Simulation summary

[r²SCAN+rVV10] La4RuSeS2 (space group P2/m): mean interband ε2 from 800 to 2500 nm = 9.6
[r²SCAN] lanthanum iridium arsenide LaIrAs (space group P6_3/mmc): mean interband ε2 from 800 to 2500 nm = 25